First-principles data

At the PBE+D3(BJ) level, HfZrS2Se2 (P3m1, No. 156) (2/2 superlattice) shows an arithmetic mean of the Voigt and Reuss shear moduli of 27.23 GPa, a polycrystalline Young's modulus (Hill) of 65.98 GPa, a c11 of 129.0 GPa, a c12 of 25.52 GPa, a c13 of 9.03 GPa and a c33 of 45.69 GPa.

According to PET-OMAD-S (machine-learned potential), BaAl2Ga2 (Cmm2) (2 + 2 superlattice) has an arithmetic mean of the Voigt and Reuss shear moduli of 26.66 GPa, a polycrystalline Young's modulus (Hill) of 67.99 GPa, a Poisson's ratio νH in the Hill approximation of 0.275, an aggregate compressional wave velocity VP of 4.171 km/s, a transverse acoustic velocity vT in polycrystalline form of 2.324 km/s and a Debye temperature from elastic constants of 273.9 K.

According to PET-OMAD-S (machine-learned potential), HfMoCN (P-3m1, No. 164) (2/2 superlattice) has an arithmetic mean of the Voigt and Reuss shear moduli of 153.5 GPa, a polycrystalline Young's modulus (Hill) of 388.2 GPa, a c11 of 431.1 GPa, a c12 of 127.1 GPa, a c13 of 212.8 GPa and a c33 of 562.2 GPa.

According to EAM (force field), Co2Pt3PdNi2 (Pmm2, No. 25) has an arithmetic mean of the Voigt and Reuss shear moduli of 61.25 GPa, a polycrystalline Young's modulus (Hill) of 167.9 GPa and a highest Γ-point phonon frequency of the simulation cell of 254.3 cm⁻¹.